Calculated properties

| Formula | Space group | experiment | Functional | Calculated SOC-corrected band gap [eV] |
|---|---|---|---|---|
| stannous sulfide | Pnma, #62 | band gap = 1.1 eV | HSE06 | 1.22 |